Computed values

La-doped polar orthorhombic Hf$_{0.5}$Zr$_{0.5}$O$_{2}$ (Pca2₁) with La on 6.25% of cation sites and charge-compensating vacancies on 1.56% of O sites, (001) film at -3% biaxial strain, one quasi-random Hf15Zr15La2O63 cell, single domain, axis 1 the long one and 3 along the polarization as counted from fluorite | r2SCAN+rVV10 | C33 at fixed internal atomic coordinates: 443 GPa
polar orthorhombic (space group No. 29) ZrO$_{2}$ co-substituted with Gd (12.5% of cation sites) and Ge (6.25% of cation sites) plus compensating O-site vacancies (3.12% of O sites), stress-free, one quasi-random Zr26Gd4Ge2O62 cell, single domain, axis 1 the long one and 3 along the polarization as counted from fluorite | r2SCAN+rVV10 (remark: the polar phase is strongly distorted) | C33 at fixed internal atomic coordinates: 415 GPa